First-principles data

## LiIn₃Sb₂Te₂ (P4̄m2)
r2SCAN+rVV10 results
K_0: 35 GPa

## Mg4CdSe5 (R3m)
r2SCAN+rVV10 results
E_form: -1.30 eV per atom

## pyrite-type GeN2 (Pa-3)
r2SCAN+rVV10 results
density ρ: 6.57 g/cc
decomposition energy ΔE_d (compound minus competing phases): 272 meV/atom
cohesive energy: 4.46 eV per atom

## strontium hafnium oxide (Sr₂Hf₃O₈) (C2/m)
r2SCAN with the gap of HSE06, with independent particles results
imaginary refractive index k of the film at 365 nm: 0.00
refractive index n of the film at 365 nm: 2.05

## Sc2(CN2)3 (R-3c)
DFT-r2SCAN results
lattice thermal conductivity along the a axis at 300 K from the Boltzmann transport equation with r2SCAN: 4.11 W m-1 K-1
BTE-calculated b-direction phonon thermal conductivity κ_ph at 300 K in r2SCAN: 4.11 W m-1 K-1
lattice thermal conductivity κ_L in the c direction at 300 K from the phonon BTE with the r2SCAN functional: 6.43 W m-1 K-1
phonon mean-free-path at a normalised accumulated thermal conductivity of 0.5 at 300 K (Peierls–Boltzmann equation, r²SCAN): 15.8 nm
isotopically pure average lattice thermal conductivity at 300 K (r2SCAN, BTE): 4.89 W m-1 K-1
r2SCAN BTE 4ph share of heat-carrying phonon scattering at T = 300 K: 39.4 %

## Zn4O3S (I-42m)
DFT-r2SCAN results
E_form: -1.40 eV per atom

## Cu₂CoTeO₆ (Ibca)
r2SCAN+U+rVV10 results
K_0: 171 GPa

## LiVO₃ (lithium metavanadate) (P2₁/c)
DFT-r2SCAN results
average volume per atom: 11.7 Å³/atom

## GeSi3O8 (Immm), (010) surface
DFT-r2SCAN results
VBM depth below vacuum: 8.09 eV

## MgAl₂GeN₄ (Pmn2₁)
DFT-r2SCAN results
lattice thermal conductivity along the a axis at 300 K from the Boltzmann transport equation with r2SCAN: 90.51 W m-1 K-1
BTE-calculated b-direction phonon thermal conductivity κ_ph at 300 K in r2SCAN: 84.68 W m-1 K-1
lattice thermal conductivity κ_L in the c direction at 300 K from the phonon BTE with the r2SCAN functional: 90.40 W m-1 K-1
phonon mean-free-path at a normalised accumulated thermal conductivity of 0.5 at 300 K (Peierls–Boltzmann equation, r²SCAN): 345.7 nm
isotopically pure average lattice thermal conductivity at 300 K (r2SCAN, BTE): 97.26 W m-1 K-1
r2SCAN BTE 4ph share of heat-carrying phonon scattering at T = 300 K: 1.7 %

## As₂TeSe₂ (C2/m)
phonons at Γ and the response to a field (r2SCAN+rVV10) results
total (electronic + ionic) dielectric constant passed to AMSET: 73.3
effective phonon energy for polar optical scattering: 18 meV

## intermetallic V₃Zn₂ (I4/mmm)
DFT-r2SCAN results
maximum local moment m_max: 1.65 μ_B
magnetization: 0.00 T
absolute DOS spin polarization at E_F: 0.00 %
energy by which FM order is favored over the best competing order: -118 meV per magnetic atom

## CaSiO3 (Pbca)
DFT-r2SCAN results
rigidity modulus: 51 GPa
Young's modulus: 128 GPa

## lithium copper aluminum selenide (LiCuAl₂Se₄) (I4̄)
DFT-r2SCAN results
inverse absorption coefficient α⁻¹ at 30.4 nm from time-dependent density functional theory: 125.2 nm
inverse absorption coefficient α⁻¹ at 58.4 nm from time-dependent density functional theory: 26.5 nm
reflectivity at 30.4 nm (TDDFT): 0.16 %
reflectivity at 58.4 nm (TDDFT): 4.9 %

## NbS₂Cl₂ (C2/m)
a photodiode's simulation (drift-diffusion, with HSE06's gap and AMSET on r2SCAN's bands) results
photodiode f_3dB: 0.62 GHz
η × f_3dB: 0.62 GHz
photocurrent density at saturation: 23.0 A/cm²
quantum efficiency at a wavelength of 355 nm: 100 %

## magnesium zinc selenide (Mg₄ZnSe₅) (R3m)
r2SCAN+rVV10 results
density ρ: 3.66 g/cc
decomposition energy ΔE_d (compound minus competing phases): 30 meV/atom
cohesive energy: 3.56 eV per atom

## SrCd2ZnSe4 (I-4)
r2SCAN+rVV10 results
average volume per atom: 29.4 Å³/atom

## intermetallic Cs₂AuHg (Amm2)
r2SCAN, intrinsic part, bands filled at 300 K results
r2SCAN spin Hall conductivity with spin polarization parallel to the spin current: 144 ħ/e S/cm
spin Hall conductivity σ_SH from the r2SCAN meta-GGA: -109 ħ/e S/cm

## tantalum niobium carbide (Ta₅NbC₆) (C2/m)
DFT-r2SCAN results
total magnetic moment per atom: 0.00 μ_B/atom

## Sc6TeSe2 (P21/c), (10-4) surface
DFT-r2SCAN results
electron work function: 3.44 eV

## barium molybdenum oxide (Ba₃Mo₂O₇) (I4/mmm)
DFT-HSE06 results
average volume per atom: 14.8 Å³/atom

## potassium barium oxide (K₂BaO₂) (P3̄m1), start: r²SCAN
GW (G0W0@r2SCAN) results
calculated E_g: 4.22 eV

## BaSi₄O₉ (P6̄c2)
Boltzmann equation in the hybrid HSE06 results
off-diagonal share of the lattice thermal conductivity at 300 K in an HSE06 BTE calculation: 12.09 %
mean phonon Γ/ω (HSE06, 300 K): 1.4 %

## InGeTe3 (P-31m)
r2SCAN+rVV10 results
max. principal κ_L (300 K, BTE, r2SCAN): 2.26 W m-1 K-1

## manganese germanide (MnGe₂) (I4/mcm), (312) surface plane
DFT-r2SCAN results
surface formation energy: 1.01 J m-2

## Zr4Co2In4Sn (Cmmm)
DFT-r2SCAN results
average volume per atom: 20.4 Å³/atom

## K₃PS₄ (potassium tetrathiophosphate) (Pnma), (001) surface plane
DFT-r2SCAN results
surface formation energy: 0.25 J m-2

## AgAlSeS (Cc)
r2SCAN's bands fitted to HSE06's (with spin-orbit coupling) results
HSE06 band gap of the underlying bands, including spin–orbit coupling: 2.70 eV

## gallium aluminum antimonide (GaAlSb₂) (P4̄m2)
DFT-HSE06 results
largest eigenvalue of the κ_l tensor at 300 K (HSE06 + BTE): 47.09 W m-1 K-1

## Sr4As2O (I4/mmm), (103) surface
DFT-r2SCAN results
surface formation energy: 0.74 J m-2

## intermetallic Cr₃Rh₇ (Amm2)
DFT-r2SCAN results
density ρ: 10.76 g/cc
decomposition energy ΔE_d (compound minus competing phases): 51 meV/atom
cohesive energy: 4.94 eV per atom
DOS at E_F: 0.91 per eV per atom

## DyZrSn (I4/mmm), (001) surface
DFT-r2SCAN results
surface formation energy: 0.80 J m-2